First-principles data

| Formula | Space group | Case | Functional | Remark | Result |
|---|---|---|---|---|---|
| Sn2Ga2Ni3 | Cm | uniaxial strain ∥ [100]: -1% | r2SCAN+rVV10 | - | density of states within about 0.2 eV of the Fermi energy 0.457 states/eV per atom |
| CrReO6 | P4mm | - | PBEsol | - | density of states within about 0.2 eV of the Fermi energy 0.274 states/eV per atom |
| AgCuAl | C2/m | +3% biaxial strain in the (001) plane | r2SCAN+rVV10 | - | density of states within about 0.2 eV of the Fermi energy 0.227 states/eV per atom |
| Cu3Au-type Ir3Ta | - | - | PBE | - | density of states within about 0.2 eV of the Fermi energy 0.374 states/eV per atom; average band velocity magnitude at EF 5.957 10⁵ m/s; orientationally averaged unscreened plasma frequency 5.237 eV; direction-averaged ρλ 13.52 10⁻¹⁶ Ω m² |
| ScBi2MnO6 | R3 | - | PBE | - | density of states within about 0.2 eV of the Fermi energy 0.399 states/eV per atom; spin polarisation of the electronic states near the Fermi level 100 %; largest on-site spin moment 3.607 μ_B |
| InCuAg2 | P3m1 | - | rev-vdW-DF2 | - | density of states within about 0.2 eV of the Fermi energy 0.294 states/eV per atom; average band velocity magnitude at EF 10.47 10⁵ m/s |
| Cd4SnS4Se | R3m | - | rev-vdW-DF2 | - | density of states within about 0.2 eV of the Fermi energy 0.101 states/eV per atom |
| WNbS4 | - | two-dimensional crystal, under an in-plane biaxial strain of +4% | PBE | - | density of states within about 0.2 eV of the Fermi energy 0.398 states/eV per atom; strain energy 43.41 meV per atom; mean in-plane 2D stress (positive = tensile) 5.329 N/m |
| VTi2CrC4 | C2/m | (100) plane strained biaxially by +1.6% | r2SCAN | - | density of states within about 0.2 eV of the Fermi energy 0.491 states/eV per atom; strain energy 9.009 meV per atom; average in-plane normal stress (+ tensile, − compressive) 9.454 GPa |
| GaAuHf | P-6m2 | (0001) plane strained biaxially by +4.5% | r2SCAN | - | density of states within about 0.2 eV of the Fermi energy 0.415 states/eV per atom |
| In | Pm-3m | - | r2SCAN+D3(BJ) | - | density of states within about 0.2 eV of the Fermi energy 0.503 states/eV per atom; average band velocity magnitude at EF 14.43 10⁵ m/s |
| GaAlO3 | Pm-3m | - | LDA | - | density of states within about 0.2 eV of the Fermi energy 0.447 states/eV per atom |
| VWS2Se2 | P3m1 | (0001) plane strained biaxially by -1% | PBE+D3(BJ) | - | density of states within about 0.2 eV of the Fermi energy 0.249 states/eV per atom; spin polarisation of the electronic states near the Fermi level -36.06 %; largest on-site spin moment 0.720 μ_B; strain energy 2.779 meV per atom; average in-plane normal stress (+ tensile, − compressive) -2.371 GPa |
| AgW4Ta3 | Pm | +1% [010] uniaxial strain, lateral dimensions fixed | PBE | - | density of states within about 0.2 eV of the Fermi energy 0.715 states/eV per atom; strain energy 1.634 meV per atom; uniaxial stress (tension positive) 3.212 GPa |
| AlTi | P-6m2 | - | WC | - | density of states within about 0.2 eV of the Fermi energy 1.259 states/eV per atom; average band velocity magnitude at EF 2.932 10⁵ m/s; largest on-site spin moment 0.000 μ_B |
| SnNiCu2 | Amm2 | (001) plane strained biaxially by -1% | PBEsol | - | density of states within about 0.2 eV of the Fermi energy 0.438 states/eV per atom; strain energy 1.868 meV per atom; average in-plane normal stress (+ tensile, − compressive) -2.172 GPa |
| PbCuO2 | P4mm | under 3 GPa | PBE | doubtful | density of states within about 0.2 eV of the Fermi energy 0.305 states/eV per atom |
| beta-MoGe2 | I4/mmm | - | RPBE | - | density of states within about 0.2 eV of the Fermi energy 0.258 states/eV per atom; average band velocity magnitude at EF 3.819 10⁵ m/s; total energy with respect to the Pnma structure 20.75 meV per atom |
| orthorhombic NiGe | - | +2.25% [010]/[001] shear strain | LDA | - | density of states within about 0.2 eV of the Fermi energy 0.298 states/eV per atom; strain energy 1.661 meV per atom; shearing stress (τ) 1.837 GPa |
| CrTaS4 | P-6m2 | at 2 GPa | optB88-vdW | - | density of states within about 0.2 eV of the Fermi energy 0.448 states/eV per atom |
| A15 IrTi3 | - | - | PBEsol | - | density of states within about 0.2 eV of the Fermi energy 1.380 states/eV per atom |
| B2 GaCo | Pm-3m | - | r2SCAN | - | density of states within about 0.2 eV of the Fermi energy 0.529 states/eV per atom; average band velocity magnitude at EF 2.794 10⁵ m/s |
| Ti5C2N3 | R-3m | lattice parameters set to Zr5C2N3 values | PBE | - | density of states within about 0.2 eV of the Fermi energy 0.469 states/eV per atom |
| Ti2CSn MAX phase | P63/mmc | +0.75% [11-20]/[1-100] shear strain | PBE | doubtful: the k-mesh, or the interpolation on it, may be too coarse | density of states within about 0.2 eV of the Fermi energy 0.485 states/eV per atom |
| NiPtCoAl | Pmmm | - | PBEsol | - | density of states within about 0.2 eV of the Fermi energy 1.005 states/eV per atom; average band velocity magnitude at EF 2.323 10⁵ m/s; spin polarisation of the electronic states near the Fermi level -65.13 %; largest on-site spin moment 1.341 μ_B |
| SiGe | P63/mmc | - | r2SCAN | - | density of states within about 0.2 eV of the Fermi energy 0.337 states/eV per atom; average band velocity magnitude at EF 11.83 10⁵ m/s; total energy with respect to the P3m1 structure 447.9 meV per atom |
| Ti5Zr | P-6m2 | - | SCAN | - | density of states within about 0.2 eV of the Fermi energy 0.865 states/eV per atom |
| HfZrCuP | P21/m | - | PW91 | - | density of states within about 0.2 eV of the Fermi energy 0.665 states/eV per atom |
| CuZrSi2 | P4/nmm | (001) plane strained biaxially by -3% | revPBE | - | density of states within about 0.2 eV of the Fermi energy 0.365 states/eV per atom |
| V3GeN | Cmcm | under 2.5 GPa | PBEsol | - | density of states within about 0.2 eV of the Fermi energy 0.749 states/eV per atom |
| ReTaSe4 | P-6m2 | under 0.5 GPa | PBEsol | - | density of states within about 0.2 eV of the Fermi energy 0.774 states/eV per atom |
| B2 AuZn | Pm-3m | - | PBE | - | density of states within about 0.2 eV of the Fermi energy 0.241 states/eV per atom; average band velocity magnitude at EF 15.21 10⁵ m/s |